Calculated properties

compound, symmetry, case, experimental value, method, result
Ga4TeSe3, P3m1, -, -, PBE+D3(BJ), K0 30 GPa
NaLiGeTeO6, R3, "point defect In_Ge, substitution level 1/4", -, r²SCAN, lattice parameter a 5.144 Å; cell parameter along the c axis 15.39 Å; mean dopant–neighbour distance over the 6 closest atoms 2.139 Å; atomic volume change ΔΩ/Ω0 3.132 %
stishovite (SiO2), -, "(100) slab, d_slab = 8.4 Å", SiO2 (amorphous): ionisation energy 9.4 eV, HSEsol, ionization energy 10.09 eV
Ta3NbO10, Pm, "point defect V_O^0 (site 7 of 10), vs. pure elements, 28 atoms/cell", -, PBEsol, defect formation enthalpy ΔHf 5.98 eV